First-principles data

Q: What does PBEsol + harmonic transition-state theory on rescaled r2SCAN geometries and vibrations give for Cᵢ diffusion in cubic V (Im-3m) (under 1 bar each of CH4 and H2, as if the solution stayed dilute and no compound formed) (remark: the same calculation in r2SCAN missed its lab check on diffusivities; run without spin, though r2SCAN would give the crystal moments; beyond the dilute limit, so only a formal value)?
A: The log₁₀[Φ/(atoms m⁻¹ s⁻¹)] at 100 °C is 14.1, the log₁₀[Φ/(atoms m⁻¹ s⁻¹)] at 400 °C is 20.2 and the log₁₀[Φ/(atoms m⁻¹ s⁻¹)] at 800 °C is 23.3.

Q: What does ωB97M-V//r2SCAN+rVV10 give for the reaction O-H* + SiMe2(NMe2)2 → O-SiMe2(NMe2)* + HNMe2 (first ligand exchange) on α-cristobalite SiO₂(101) surface with a single-silanol density of 4.9 nm⁻² (1.63 nm² cell) (remark: not checked against measurements; the by-product is still bonded)?
A: The product-complex energy relative to the separated reactants (products adsorbed, not yet desorbed) is -0.53 eV.

Task: estimate the transition-state theory on rev-vdW-DF2//r2SCAN+rVV10 result for the reaction SiH4(g) + H* → SiH3* + H2(g) (exchange with a surface group; the molecule's Si atom gives one of its own H atoms to the leaving group, and takes the surface's) at a surface Si atom on Si(001)-(2×1):H at an in-plane strain of +1.5% (2.44 nm² cell) (remark: not checked against measurements).
Answer: log10(rate/s⁻¹) per free site from the gas at 1 Torr, 400 °C -10.3, log10(rate/s⁻¹) per free site from the gas at 1 Torr, 600 °C -6.6, log10(rate/s⁻¹) per free site from the gas at 1 Torr, 800 °C -4.3 and log10(rate/s⁻¹) per free site from the gas at 1 Torr, 1000 °C -2.6

Task: estimate the HISS result for a substitutional nitrogen impurity (N_O) in low-density (5.24 g cm⁻³) amorphous InGaZnO₄ (at an O site originally bonded to Ga at 1.86 Å, Ga at 1.90 Å, Zn at 2.03 Å, Zn at 2.27 Å) (remark: a learned potential made the glass; not checked against measurements, and a related check on crystals missed; one site in one model; includes a lasting rearrangement of the glass).
Answer: charge-state transition level (-/+) under the CBM 1.91 eV and charge-state transition level (-/+) referenced to the VBM 1.45 eV

Q: What does r2SCAN+rVV10 give for an O atom (in Cl2MoO; bonded to Mo, and to W of the surface) of the adsorbed product of the step MoO2Cl2 → MoOCl2* + O* on W(110) (clean surface) (coverage 0.88 per nm²) (remark: the product may have lower forms)?
A: The bond distance R(O–Mo) is 1.92 Å, the adsorbate–surface O–W bond length is 1.92 Å and the Δz above the uppermost heavy atom of the adsorbate-free surface is 2.1 Å.

Task: estimate the r2SCAN + Boltzmann transport with electron-phonon scattering result for tetragonal Zr₂Si (I4/mcm) (remark: this method missed its lab check).
Answer: phonon-limited electrical resistivity along a at 295 K 30.9 μΩ-cm, ρc(295 K), phonon-limited 11.9 μΩ-cm, electron-phonon resistivity ρe-ph at 295 K (inverse of the orientationally averaged conductivity) 20.1 μΩ-cm and electron mean free path λ at 295 K, from the ρλ product and the phonon-limited resistivity 9.44 nm

Q: What does binary-encounter-Bethe (BEB) theory on Hartree-Fock orbitals with an ωB97M-V threshold give for gaseous AsF2 (name: arsenic difluoride) (remark: not checked against measurements)?
A: The σ_ion (total, electron impact, 10 eV) is 0.0746 Å², the σ_ion (total, electron impact, 12 eV) is 0.261 Å², the σ_ion (total, electron impact, 15 eV) is 0.534 Å², the σ_ion (total, electron impact, 20 eV) is 1.21 Å², the σ_ion (total, electron impact, 30 eV) is 2.74 Å² and the σ_ion (total, electron impact, 50 eV) is 4.25 Å².

Task: estimate the PBE0-D3(BJ) on r2SCAN+rVV10 geometries result for the reaction Si-H + HF → Si-F + H2 of one molecule with one Si-H bond in hydrogenated amorphous silicon carbonitride (a-SiCN:H, 21 at.% H, Si₄₆N₃₂C₂₆H₂₈ cell) (at one 1.49 Å bond picked for a low transition state, with the attacked Si bonded to 1 H, 1 N and 2 C, and the leaving H to 1 Si) (remark: barely checked against measurements; the glass is a bond-switching model; other bonds change too; this glass's gap and easiest reactions may be those of defects; probably about 0.2 eV too low, to judge by coupled cluster on molecules; the highest of 2 saddles; a higher saddle may lie on the way).
Answer: reaction barrier measured from the free molecule and the empty glass 0.42 eV and activation energy relative to the molecule's lowest-energy state next to the bond 0.79 eV

Task: estimate the HSE06 (relaxed in HSE06) result for one added water molecule (whole or as two hydroxyls) in amorphous Ga-Zn oxide (Ga:Zn = 5:1) (at a site beside a void where it rests at charge 0 as two hydroxyls, with O bonded to Ga at 1.91 Å, Zn at 2.08 Å, and O bonded to Ga at 1.95 Å, Zn at 2.08 Å, Ga at 2.09 Å, Fermi level at the conduction band minimum, against water vapour) (remark: a learned potential made the glass; not checked against measurements, and a related check on crystals missed; without dispersion; one site in one model).
Answer: ΔEf (charge 0) -0.46 eV

Q: What does ωB97M-V//PBE0-D3(BJ) give for the gas-phase reaction Mg(tBu)2 → MgH(tBu) + Me2C=CH2 (remark: not checked against measurements)?
A: The enthalpy of reaction at 298 K is 57.4 kJ/mol, the reaction free energy at 298 K and 1 bar is 8 kJ/mol, the reaction free energy at 500 K and 1 bar is -29 kJ/mol and the reaction free energy at 700 K and 1 bar is -65 kJ/mol.

Task: estimate the r2SCAN+rVV10 result for a free-standing (111) film of 8 cation layers cut from polar orthorhombic (Pca21) ZrO2 (polar axis c, with 4 H2O taken up on each face per 46 Å² cell) (remark: not checked against measurements).
Answer: average M–O_3c bond length on the negative polar face 2.11 Å, mean Bader charge qB of oxygen with 3 cation neighbours at the negatively polarised face -1.32 e, average M–O_4c bond length on the negative polar face 2.19 Å, mean Bader charge qB of oxygen with 4 cation neighbours at the negatively polarised face -1.35 e, average M–OH bond length for OH attached to 1 metal center at the P− surface 2.10 Å and Bader charge averaged over OH species bonded to 1 cation at the surface with negative bound charge -0.68 e

Q: What does scalar-relativistic MP2 give for a free pair of neutral chlorine and scandium atoms (lowest electronic state found, relative to the separate atoms) (remark: not checked against measurements)?
A: The V(r = 1.6 Å) is 2.688 eV, the V(r = 1.8 Å) is -2.233 eV and the V(r = 2 Å) is -4.197 eV.

Q: What does r2SCAN-D4//ωB97X-D3(BJ) give for gaseous TiCl3(O2CH) (name: trichloro(formato)titanium) (remark: not checked against measurements)?
A: The ionization energy without geometry relaxation is 10.86 eV, the adiabatic ionisation potential (AIP) for forming the rearranged cation is 10.29 eV, the electron affinity at the fixed neutral geometry is 1.93 eV, the adiabatic EA is 2.42 eV and the anion VDE is 2.76 eV.

Q: What does ωB97M-V/SMD//B3LYP-D4 give for the aqueous cleavage of the Si-F bond of Si(OSiH3)2(OH)-F (a cluster model of fluorinated SiO2) by OH⁻ (3 further explicit waters, etchant at 1 mol/L, associative path) (remark: this method missed its lab check)?
A: The Eel(reactant complex) − Eel(separated reactants) is -99.3 kJ/mol, the electronic energy of TS1 (Si–O bond formation and 2 H transfers) relative to the separated reactants is -47.1 kJ/mol, the electronic energy of the intermediate adduct with respect to the isolated reactants is -114.3 kJ/mol, the electronic energy of the second transition state (Si–F bond breaking) with respect to the isolated reactants is -97.7 kJ/mol and the electronic energy ΔE of the product complex referenced to the free reactants is -115.5 kJ/mol.

Q: What does LAK on r2SCAN geometries give for a Ga atom (bonded to 4 O; 3.25 Å from the defect) at an O vacancy (charge 0; the missing O was bonded to 1 Ga and 2 Zn; nearest metals Ga at 1.5 Å, Zn at 1.6 Å, Zn at 1.7 Å, Zn at 3.2 Å and Ga at 3.3 Å) in amorphous indium gallium zinc oxide with an atomic ratio of In:Ga:Zn = 1:1:2 (remark: such values missed their lab check; a learned potential made the glass)?
A: The ⁷¹Ga quadrupole coupling constant (C_Q) is 13.3 MHz.

Q: What does DFT (PBEsol) give for W at the Σ7 (321)[-111] symmetric tilt grain boundary in bcc Mo (one solute atom per 0.93 nm²) (remark: only its sign in r2SCAN was checked against measurements)?
A: The ΔW_sep per solute atom (Rice-Wang), solute at the most stable site of either fracture surface, negative for embrittlement is -0.02 eV.